- clean α-Al2O3(0001), C atom (bonded to O and Co; C-O 1.17 Å, C-Co 1.74 Å; one of 2 alike) of intact adsorbed dicobalt hexacarbonyl tert-butylacetylene, adsorbed at a surface density of 0.73 × 10¹⁴ per cm²: r2SCAN on r2SCAN+rVV10 geometries (remark: a bond of the surface opens) net Bader charge of the carbon atom in the ground state 0.96 e
- clean W(110), C atom (bonded to H, O and C, and to 2 W of the surface) of intact adsorbed benzaldehyde, adsorbed at a surface density of 0.88 × 10¹⁴ per cm²: r2SCAN on r2SCAN+rVV10 geometries net Bader charge of the carbon atom in the ground state 0.26 e, final-state Bader charge of C, including the core-hole charge -0.67 e, core-hole-induced increase in the adsorbate's Bader electron count (overestimates CT) 0.80
- (101)-oriented α-cristobalite SiO2 with 4.9 × 10¹⁴ surface Cl atoms/cm², C atom (in CH3; bonded to 3 H, and to Si of the surface) of reacted AlMe2Cl (split into CH3AlCl2 (with Cl from the slab, on Cl) and CH3 (on Si)), adsorbed at a surface density of 0.61 × 10¹⁴ per cm²: r2SCAN on r2SCAN+rVV10 geometries (remark: other products may be lower) net Bader charge of the carbon atom in the ground state -0.79 e, final-state Bader charge of C, including the core-hole charge -1.45 e, core-hole-induced increase in the adsorbate's Bader electron count (overestimates CT) 0.22
- fluorinated m-HfO2(-111) slab with 18.3 F atoms per nm² of surface, C atom (bonded to H and 2 C; one of 3 alike) of intact adsorbed MgCp2, adsorbed at a surface density of 0.76 × 10¹⁴ per cm²: r2SCAN on r2SCAN+rVV10 geometries (remark: the surface is metastable, as it has a lower form; partly dissociated, with a bond stretched by over 18%; a bond of the surface opens; less sure, as electrons probably drifted into a level that the hole pulls down) final-state Bader charge of C, including the core-hole charge -1.18 e, core-hole-induced increase in the adsorbate's Bader electron count (overestimates CT) 0.18
- bare TiN(100), C atom (in C3H7O; bonded to 3 H and C; one of 2 alike) of the adsorbed product of the step Ti(OiPr)4 → Ti(OiPr)3* + OiPr*, coverage 0.86 per nm²: r2SCAN on r2SCAN+rVV10 geometries (remark: not fully relaxed in its magnetic state; the product may have lower forms; a charge-transfer final state, so the main line may lie higher) final-state Bader charge of C, including the core-hole charge -1.15 e, core-hole-induced increase in the adsorbate's Bader electron count (overestimates CT) 0.80
- clean Ir(111), C atom (bonded to N and 3 C; one of 2 alike) of intact adsorbed W(NtBu)2(NMe2)2, adsorbed at a surface density of 0.63 × 10¹⁴ per cm²: r2SCAN on r2SCAN+rVV10 geometries net Bader charge of the carbon atom in the ground state 0.45 e, spread of the C 1s initial-state shifts across like atoms (highest minus lowest) 0.07 eV
- hydroxylated wurtzite ZnO(0001), with 5.6 bridging OH per nm², C atom (bonded to O and 2 C, and to O of the surface) of intact adsorbed hexafluoroacetylacetone (enol), coverage 0.92 per nm²: r2SCAN on r2SCAN+rVV10 geometries (remark: the slab has an unscreened polarization field; a bond of the surface opens) net Bader charge of the carbon atom in the ground state 1.18 e, final-state Bader charge of C, including the core-hole charge 0.02 e, core-hole-induced increase in the adsorbate's Bader electron count (overestimates CT) 0.75
- pristine β-Si3N4(0001), C atom (bonded to 2 F and C) of intact adsorbed hexafluorobutadiene, adsorbed at a surface density of 0.67 × 10¹⁴ per cm²: r2SCAN on r2SCAN+rVV10 geometries (remark: the surface is metastable, as it has a lower form; at best metastable, as a reacted form is lower) net Bader charge of the carbon atom in the ground state 1.22 e